When La2Co4ZnGe3 [P-4m2] is calculated with DFT-PBEsol, the E_form is -0.5 eV per atom.